NbW₅Mo₄ (space group P4/mmm) by DFT-r2SCAN → mean interband ε2 from 800 to 2500 nm 32
Y₆InSi₂Te₃ (space group C2/m) by r²SCAN+rVV10 → mean interband ε2 from 800 to 2500 nm 18